Calculated properties

With r²SCAN, we obtain for SnSeS (Pmn2<sub>1</sub>) a formation energy of -0.45 eV/atom. With r²SCAN, we obtain for SrCo<sub>2</sub>Ni<sub>3</sub> (P6/mmm) a volume of 14.7 Å³/atom. With r²SCAN, we obtain for Sr<sub>2</sub>VSbO<sub>6</sub> (Cmc2<sub>1</sub>) a net magnetic moment of 0.00 μB/atom. Calculations on K<sub>12</sub>BaY<sub>13</sub>BiS<sub>25</sub> (P1) with HSE06 yield a computed band gap of 1.93 eV. Calculations on CsBaTa<sub>2</sub>O<sub>6</sub>F (P4/mmm) with the study of doping limits (r2SCAN, against HSE06's band edges) yield a n-type doping limit below the conduction-band bottom of -0.24 eV. With a learned potential, on a structure that the potential relaxed and DFT didn't, we obtain for Nb3Ni6Al2 (Im-3m) a volume by a learned potential, on a structure that it relaxed and DFT didn't of 13.00 Å³ per atom, a formation energy by a learned potential, on a structure that it relaxed and DFT didn't of -0.344 eV per atom and an energy above rivals by a learned potential, on a structure that it relaxed and DFT didn't of 47 meV per atom. Calculations on BiW<sub>2</sub>O<sub>6</sub> (C2/c) with r²SCAN yield a bulk modulus of 145 GPa. With r²SCAN, we obtain for Be<sub>4</sub>ZrN<sub>4</sub> (Pnma) a computed band gap of 1.66 eV.